Computed values

Formula; Space group; System; Functional; Remark; Result
tungsten monocarbide; P6̄m2; silicon atoms randomly occupying tungsten lattice sites, c = 2.9/100 per lattice site, or 6% relative to W sites only; LDA on PBEsol geometries; -; density of states at the Fermi level 0.24 states/(eV atom)
TaN; P-6m2; randomly placed N vacancies, 2.9 per 100 lattice sites, or 6% of the N sites; r²SCAN on PBEsol geometries; -; density of states at the Fermi level 0.17 states/(eV atom)
AlMo₃; Pm3̄n; freestanding 0.93-nm-thick (100)-oriented thin film, 7-layer slab, Al/Mo-terminated on both sides; RPBE on rescaled r²SCAN geometries; -; density of states at the Fermi level 0.810 states/(eV atom)
molybdenum; Im3̄m; freestanding 0.89-nm-thick (110)-oriented thin film, 4-layer slab; DFT-r2SCAN; -; density of states at the Fermi level 0.846 states/(eV atom)
TiN; Fm-3m; randomly placed C atoms on N sites, 2.9 per 100 lattice sites, or 6% of the N sites; DFT-PBEsol; -; density of states at the Fermi level 0.38 states/(eV atom)
niobium monoarsenide; I4₁md; freestanding 0.45-nm-thick (112)-oriented thin film, asymmetric slab of 4 atomic layers, Nb-terminated top surface; PBEsol on rescaled r²SCAN geometries; -; density of states at the Fermi level (broadened, with the Fermi level inside its gap) 0.0880 states/(eV atom)
moly disilicide; I4/mmm; boron atoms randomly occupying silicon lattice sites, c = 12.2/100 per lattice site, or 18% relative to Si sites only; DFT-PBEsol; -; density of states at the Fermi level 0.33 states/(eV atom)
ruthenium monoaluminide; Pm3̄m; freestanding 2.95-nm-thick (110)-oriented thin film, slab of 14 atomic layers, ordered N adlayer (7.9 atoms/nm²) on the top surface; PBEsol on rescaled r²SCAN geometries; functionals differ widely on its moments; density of states at the Fermi level (per atom of the conductor) 0.822 states/(eV atom)